Computed values

compound; system; functional; remark; ΔEB(Si 2p) relative to the perfect crystal (initial state, mean of 2 atoms 1.3 Å from the defect centre) [eV]; initial-state Si 2p ΔBE referenced to the defect-free host (1 atom, distance to defect center 3.0 Å, algebraic minimum over 2 nonequivalent sites at that distance) [eV]; Si 2p BE shift vs. defect-free bulk in the initial-state approximation (single atom 3.0 Å from the defect centre, higher-valued of 2 environments at this distance) [eV]; ΔEB(Si 2p) relative to the perfect crystal (initial state, mean of 4 atoms 3.1 Å from the defect centre) [eV]; ΔEB(Si 2p) relative to the perfect crystal (initial state, mean of 2 atoms 4.0 Å from the defect centre) [eV]; silicon 2p initial-state chemical shift in binding energy, referenced to the perfect lattice and averaged over the 2 atoms in the lower-valued of 2 distinct sets lying 4.1 Å from the centre of the defect [eV]
Si; oxygen-nitrogen pair (O_{i}–N_{i}), q = +1; r²SCAN; "such values missed their lab check; one k-point can split like atoms by about 0.3 eV; the frozen core may make Si's shifts 10 to 20% too large"; 1.54; 0.70; 1.37; 0.18; 0.36; 0.07